First-principles data

Q: What does r2SCAN meta-GGA give for a Ca_Y-N_O pair in cubic Y2O3 (Ia-3, cubic) (lowest formation energy configuration for each q) (remark: the supercell may bias an open shell's anisotropy; not checked against measurements)?
A: The slope of the formation energy with tensile biaxial strain in the (001) plane (charge +2, Fermi level at the valence band top, minimum over orientations) is -118 meV/%, the slope of the formation energy with tensile biaxial strain in the (001) plane (charge +2, Fermi level at the valence band top, maximum over orientations) is -6 meV/%, the slope of the formation energy with tensile strain under uniaxial stress along [110] (charge +2, Fermi level at the valence band top, minimum over orientations) is -48 meV/% and the slope of the formation energy with tensile strain under uniaxial stress along [110] (charge +2, Fermi level at the valence band top, maximum over orientations) is 35 meV/%.

Task: estimate the DD-r2SCAN result for a La_Hf-W_Hf pair in m-HfO2 (lowest formation energy configuration for each q) (remark: the supercell may bias an open shell's anisotropy; not checked against measurements).
Answer: slope of the formation energy with tensile biaxial strain in the (001) plane (charge 0) -183 meV/% and slope of the formation energy with tensile strain under uniaxial stress along [100] (charge 0) -63 meV/%

Q: What does r2SCAN meta-GGA give for Al on Hf's site next to W on Hf's site in HfZrO4 (Pc) (an ordered alloy, in its lowest form at each charge) (remark: the supercell may bias an open shell's anisotropy; not checked against measurements)?
A: The slope of the formation energy with tensile biaxial strain in the (001) plane (charge -1, Fermi level at the valence band top) is 81 meV/% and the slope of the formation energy with tensile strain under uniaxial stress along [100] (charge -1, Fermi level at the valence band top) is 19 meV/%.

Task: estimate the DD-r2SCAN result for interstitial Ta in alpha-Al2O3 (R-3c) (in its lowest form at each charge) (remark: the supercell may bias an open shell's anisotropy; not checked against measurements).
Answer: slope of the formation energy with tensile biaxial strain in the (001) plane (charge +1, Fermi level at the valence band top) -499 meV/% and slope of the formation energy with tensile strain under uniaxial stress along [100] (charge +1, Fermi level at the valence band top) -176 meV/%

Task: estimate the r2SCAN meta-GGA result for a Ga_Zr-Nb_Zr pair in monoclinic ZrO2 (P21/c, monoclinic) (lowest formation energy configuration for each q) (remark: the supercell may bias an open shell's anisotropy; not checked against measurements).
Answer: slope of the formation energy with tensile biaxial strain in the (001) plane (charge -1, Fermi level at the valence band top) 147 meV/% and slope of the formation energy with tensile strain under uniaxial stress along [100] (charge -1, Fermi level at the valence band top) -12 meV/%

Task: estimate the HSEsol result for a Ca_La-Ca_La pair in rhombohedral LaAlO3 (lowest formation energy configuration for each q) (remark: rough, as the host's stress is far from linear; the supercell may bias an open shell's anisotropy; not checked against measurements).
Answer: slope of the formation energy with tensile biaxial strain in the (001) plane (charge -1, Fermi level at the valence band top) 85 meV/%, slope of the formation energy with tensile strain under uniaxial stress along [100] (charge -1, Fermi level at the valence band top, minimum over orientations) -50 meV/% and slope of the formation energy with tensile strain under uniaxial stress along [100] (charge -1, Fermi level at the valence band top, maximum over orientations) 60 meV/%

Task: estimate the HSE06 hybrid DFT result for Li on Ga's site next to Sn on Ga's site in beta-Ga2O3 (C2/m) (in its lowest form at each charge) (remark: the supercell may bias an open shell's anisotropy; not checked against measurements).
Answer: slope of the formation energy with tensile biaxial strain in the (001) plane (charge +1, Fermi level at the valence band top) -192 meV/% and slope of the formation energy with tensile strain under uniaxial stress along [100] (charge +1, Fermi level at the valence band top) -88 meV/%

Q: What does DD-r2SCAN give for a B_Si-Na_i pair in alpha-quartz SiO2 (lowest formation energy configuration for each q) (remark: the supercell may bias an open shell's anisotropy; not checked against measurements)?
A: The slope of the formation energy with tensile biaxial strain in the (001) plane (charge +1, Fermi level at the valence band top) is -56 meV/%, the slope of the formation energy with tensile strain under uniaxial stress along [100] (charge +1, Fermi level at the valence band top, minimum over orientations) is -85 meV/% and the slope of the formation energy with tensile strain under uniaxial stress along [100] (charge +1, Fermi level at the valence band top, maximum over orientations) is 38 meV/%.

Task: estimate the DD-r2SCAN result for an Al_Si-H_i pair in hafnon (HfSiO4) (lowest formation energy configuration for each q) (remark: the supercell may bias an open shell's anisotropy; not checked against measurements).
Answer: slope of the formation energy with tensile biaxial strain in the (001) plane (charge +1, Fermi level at the valence band top) -87 meV/%, slope of the formation energy with tensile strain under uniaxial stress along [100] (charge +1, Fermi level at the valence band top, minimum over orientations) -47 meV/% and slope of the formation energy with tensile strain under uniaxial stress along [100] (charge +1, Fermi level at the valence band top, maximum over orientations) -35 meV/%

Task: estimate the DD-r2SCAN result for a Nb_Sn-Zn_Sn pair in tetragonal rutile SnO2 (lowest formation energy configuration for each q) (remark: the supercell may bias an open shell's anisotropy; not checked against measurements).
Answer: slope of the formation energy with tensile biaxial strain in the (001) plane (charge +1, Fermi level at the valence band top) -37 meV/%, slope of the formation energy with tensile strain under uniaxial stress along [100] (charge +1, Fermi level at the valence band top, minimum over orientations) -12 meV/% and slope of the formation energy with tensile strain under uniaxial stress along [100] (charge +1, Fermi level at the valence band top, maximum over orientations) -2 meV/%